tetragonal Zr5Ni4Al in P4/m | MACE-MPA-0 (machine-learned potential) (remark: without LO-TO splitting) | highest Γ-point phonon frequency: 221 cm⁻¹
VGe2 in I4/mmm | RPA@r2SCAN | ΔE (vs. Fddd phase): 16.49 meV per atom
cubic CsRbV2N4 in F-43m, -2.4% biaxial strain in the (001) plane | PET-OMat-S (machine-learned potential) | mean atomic volume: 18.0 A^3/atom
cubic dicobalt trioxide in Ia-3 | GGA-PBEsol (remark: without LO-TO splitting) | highest Γ-point phonon frequency: 696 cm⁻¹
La3BiSe2 in P-3m1, at 0.5 GPa | r²SCAN | volumetric change: -0.763 %
tetragonal InAl4NSb4 in I-4, at 1 GPa | PET-OMat-S (machine-learned potential) | G_Hill: 29.02 GPa | Young's modulus (Voigt–Reuss–Hill average): 75.72 GPa | C11: 96.86 GPa | C12: 44.97 GPa | C13: 50.50 GPa | C33: 96.03 GPa
Co3PtPdNi7 in Fmmm | PET-OMat-S (machine-learned potential) | G_Hill: 90.31 GPa | Young's modulus (Voigt–Reuss–Hill average): 232.2 GPa | VRH Poisson's ratio: 0.285 | polycrystalline longitudinal sound velocity: 5.337 km s⁻¹ | polycrystalline transverse sound velocity: 2.925 km s⁻¹ | elastic-constant Debye temperature TD: 428.2 K
IrCo2Pt2 in P4/n | MACE-MPA-0 (machine-learned potential) (remark: without LO-TO splitting) | highest Γ-point phonon frequency: 214 cm⁻¹
double perovskite strontium aluminum tantalate, +1% biaxial strain in the (110) plane | r²SCAN | optical transition energy (median): 9.613 eV | E_strained − E_unstrained: 2.646 meV per atom | half-trace of the in-plane stress tensor (compression negative): 3.824 GPa
monoclinic Cs2PuO2F4 in C2/m | SevenNet-0 (machine-learned potential) | formation energy per atom: -2.89 eV/atom
tetragonal V4WIr5 in P4/mmm | MACE-MPA-0 (machine-learned potential) | mean atomic volume: 14.1 A^3/atom
trigonal SrScIr2Ga2 in P-3m1 | HSEsol | K0: 90 GPa